First-principles data

ZB GaAs, Zn_i center, charge +1, 1 unpaired electron, no free-carrier scattering, 1e20 defects/cm³
functional: PBEsol (partly with r2SCAN force constants) + T-matrix and Boltzmann transport
remark: the same calculation in r2SCAN missed its lab check on dopants that give free carriers; the defect's scattering is probably a little low; leaves out scattering by the defect's spin or reorientation; from a small supercell, whose images affect the defect strongly
lattice contribution to thermal conductivity at room temperature including boundary scattering with L_b = 20 nm: 4.80 W/(m·K)
lattice contribution to thermal conductivity at room temperature including boundary scattering with L_b = 100 nm: 8.90 W/(m·K)
lattice contribution to thermal conductivity at room temperature including boundary scattering with L_b = 1000 nm: 14.9 W/(m·K)

diamond-cubic Ge in Fd-3m, no. 227, Te_Ge center, charge +1, 1 unpaired electron, no free-carrier scattering
functional: PBEsol (partly with r2SCAN force constants) + T-matrix and Boltzmann transport
remark: the same calculation in r2SCAN missed its lab check on dopants that give free carriers; leaves out scattering by the defect's spin or reorientation; from a small supercell, whose images affect the defect strongly; the host's gap nearly or wholly closes in this functional
lattice thermal conductivity κ_L (300 K, 1e17 defects/cm³): 49.9 W/(m·K)
300 K lattice thermal conductivity at a defect density of 1E18 cm-3: 49.6 W/(m·K)
k_L (300 K, defect conc. 1e19 cm⁻³): 46.8 W/(m·K)
phononic thermal conductivity at room temperature with 1 × 10²⁰ defects per cubic centimeter: 34.8 W/(m·K)
lattice thermal conductivity κ_L (300 K, 1e21 defects/cm³): 16.2 W/(m·K)

4H-SiC in P63mc, no. 186, Ta_i center, 4H polytype, charge +3, no free-carrier scattering, 1e20 defects/cm³, averaged over directions
functional: HSE06 (partly with r2SCAN force constants) + T-matrix and Boltzmann transport
remark: the same calculation in r2SCAN missed its lab check on dopants that give free carriers; the defect's scattering is probably a little low; from a small supercell, whose images affect the defect strongly
κ_L (300 K, massless defect, IFC perturbation only): 213 W/(m·K)

rock-salt MgO, Re_Mg center, charge -1, no free-carrier scattering, 1e20 defects/cm³
functional: r2SCAN + T-matrix and Boltzmann transport
remark: this method missed its lab check on dopants that give free carriers; the defect's scattering is probably a little low
lattice thermal conductivity at room temperature with defect scattering from force-constant changes only: 37.8 W/(m·K)

ZnInGaO4 in R3m, La on In's site, ordered model, neutral, 1e20 defects/cm³
functional: PBEsol (partly with r2SCAN force constants) + T-matrix and Boltzmann transport
remark: the same calculation in r2SCAN missed its lab check; the real, disordered material conducts heat much less well
κ_ph(300 K) along c: 15.0 W/(m·K)

c-In2O3, Se_O center, charge +4, Se relaxed off the site, like an interstitial beside a vacancy, no free-carrier scattering
functional: HSE06 (partly with r2SCAN force constants) + T-matrix and Boltzmann transport
remark: the same calculation in r2SCAN missed its lab check on dopants that give free carriers; the defect's scattering is probably a little low; rough, as it's largely extrapolated to long waves
lattice thermal conductivity κ_L (300 K, 1e21 defects/cm³): 2.83 W/(m·K)

ZnTe in F-43m, Al on Zn's site, charge +1, no free-carrier scattering, 1e20 defects/cm³
functional: r2SCAN + T-matrix and Boltzmann transport
remark: this method missed its lab check on dopants that give free carriers; the defect's scattering is probably a little low
lattice thermal conductivity at room temperature with defect scattering from force-constant changes only: 17.1 W/(m·K)

monoclinic HfO2 in P21/c, no. 14, Co_Hf center, charge -2, 3 unpaired electrons, no free-carrier scattering, 1e20 defects/cm³, averaged over directions
functional: HSE06 (partly with r2SCAN force constants) + T-matrix and Boltzmann transport
remark: the same calculation in r2SCAN missed its lab check on dopants that give free carriers; the defect's scattering is probably a little low; leaves out scattering by the defect's spin or reorientation; the host's anharmonic force constants fit less well than usual
lattice thermal conductivity at room temperature with defect scattering from force-constant changes only: 10.3 W/(m·K)